Calculated properties

Na2Ge3P3 [C2/m] by r²SCANh → formation energy from the elements -0.29 eV atom⁻¹
LiCuMn5Te8 [P-42m, tetragonal] by DFT-r2SCAN → ρ_calc 4.97 g/cm³, energy relative to competing phases 127 meV atom⁻¹, cohesive energy of the solid 3.07 eV atom⁻¹, N(E_F) 0.41 per eV per atom
Li2Rh3As [P-3m1, trigonal] by DFT-r2SCAN → phonon-limited resistivity at 300 K along the most conductive direction (r2SCAN) 7.67 μΩ·cm, resistivity anisotropy ρ_max/ρ_min (r2SCAN) 1.18, Ziman resistivity ρ_e-ph at T = 77 K (r²SCAN) 1.24 μΩ·cm, phonon-limited temperature coefficient of resistivity α (r2SCAN, 300 K) 0.368 % per K, electron transport lifetime τ_tr at 300 K (Drude model, r2SCAN) 18.6 fs, ħω_p (r²SCAN) 5.71 eV
Hf3O3N2 [Cmcm, orthorhombic] by r²SCANh → ε(0) 16.0
Y2PaFe2 [C2/c, monoclinic] by DFT-r2SCAN → calculated bandgap energy 0.00 eV
YScTe2 [Pmma, orthorhombic] by DFT-r2SCAN → rms Fermi velocity 3.71 10⁵ m/s, Drude plasma frequency for E ∥ a 3.53 eV, ω_p (E ∥ b) 2.52 eV, c-axis plasma energy ħω_p 2.70 eV
Ni4Si3P [Pm, monoclinic] by DFT-r2SCAN → compression modulus 175 GPa
NaVCl6 [C2/c, monoclinic] by DD-RSH-CAM → calculated bandgap energy 2.75 eV
Zr3Al2SiN [Fd-3m, cubic] by DFT-r2SCAN → formation energy from the elements -0.89 eV atom⁻¹
Gd3ScO6 [Cmc21, orthorhombic] by DFT-r2SCAN (remark: the magnetic order is undecided) → net magnetic moment μ 0.00 Bohr magnetons per atom
Sc2Mg2O [Fd-3m, cubic] by a learned potential, on a structure that the potential relaxed and DFT didn't → volume after relaxation with a machine-learning interatomic potential instead of DFT 20.78 Å^3/atom, formation energy from a machine-learning potential on its own relaxed structure without DFT relaxation -1.278 eV atom⁻¹, ΔE_MLIP vs. competing phases (MLIP-relaxed, not DFT-relaxed) 70 meV atom⁻¹
MgGeAs2 (magnesium germanium diarsenide) [Pna21, orthorhombic] by DFT-HSE06 → formation energy from the elements -0.33 eV atom⁻¹
Mg6Cd2SeS7 [I4/mmm] by DFT-r2SCAN → κ_L along the highest-κ direction at 300 K (r2SCAN, BTE) 4.65 W/m·K
Ag2MgSiTe4 [Pmn21, orthorhombic] by DFT-r2SCAN → G-modulus 14 GPa, Young's modulus (Y) 38 GPa
Cd2AsI [I-42d], temperature: 300 by Boltzmann equation in PET-MAD, on a structure that the potential relaxed and DFT didn't → average phonon linewidth as a percentage of frequency at 300 K from a BTE calculation with a machine learning potential (MLP) 8.23 %
AcSn3 (110) [Pm-3m, cubic] by DFT (LDA) → WF 3.90 eV
LiIrIn2 [Fm-3m, cubic] by r²SCAN+rVV10 → G-modulus 45 GPa, Young's modulus (Y) 120 GPa
γ′-Cu3Al (001) by DFT-r2SCAN → surface formation energy 1.45 J/m^2
orthorhombic yttrium tungstate by Boltzmann equation in r²SCAN → mean relative phonon linewidth at 300 K (r2SCAN) 25.7 %
RaBa11Te4O24 [I41/a] by r²SCAN+rVV10 → formation energy from the elements -2.56 eV atom⁻¹
Na6BaSn2O6 [R-3, rhombohedral] by DFT-r2SCAN → G-modulus 20 GPa, Young's modulus (Y) 53 GPa
Li2Ge2(AsO6)(AsO4) [R3, rhombohedral] by DFT-r2SCAN → G-modulus 26 GPa, Young's modulus (Y) 70 GPa
BaSrSi (211) [F-43m, cubic] by r²SCAN+rVV10 (remark: may be polar) → surface formation energy 0.71 J/m^2
InGa7Se11 [P1, triclinic] by r²SCAN+rVV10 → formation energy from the elements -0.66 eV atom⁻¹
Cr20O29S [C2] by r²SCAN+U → formation energy from the elements -2.28 eV atom⁻¹
Sc4ZrAu5 [C2/m, monoclinic] by revTPSS → mean atomic volume 19.2 Å^3/atom
CuHgAlTe3 [P2221, orthorhombic] by DFT-HSE06 → formation energy from the elements -0.42 eV atom⁻¹
ZnAl2Te4 (zinc aluminum telluride) [I-42m, tetragonal] by DFT-HSE06 → calculated smallest valence-to-conduction band separation at the same k-point 2.28 eV, ρ_calc 4.84 g/cm³, energy relative to competing phases 8 meV atom⁻¹; vs measured: ZnAl2Te4 (defect chalcopyrite (uncertain), I-4): density = 4.95 g/cm³
CsCu2NbTe4 [C2] by DFT-HSE06 → calculated smallest valence-to-conduction band separation at the same k-point 1.75 eV
Li3CuS8 [Pc, monoclinic] by DFT-r2SCAN → photon-energy span of the hyperbolic band 0.00 eV, chroma C* 15, color coordinate L* 48, CIELAB a* 0.00, CIE 1976 colour parameter b* -15, minimum principal-axis plasma energy ħω_p,min 1.83 eV
HoRuAsO [P4/nmm, tetragonal] by DFT-r2SCAN → λ⟨ω²⟩ (r2SCAN) 88 meV², α²F-weighted log-average phonon energy from r2SCAN 14.7 meV
HfW2O8 (hafnium tungstate) [P-3m1, trigonal], start: r²SCAN, carriers: holes by G0W0 from r²SCAN → G₀W₀ quasiparticle hole mass in the direction of smallest mass 3.87 mₑ, m_h* (G0W0, heaviest direction) 5.49 mₑ, assured hole DOS mass m_dh from single-shot GW 5.71 mₑ, N_v*K* (holes, G_0W_0) 5.7, assured hole complexity factor (G0W0) 1.9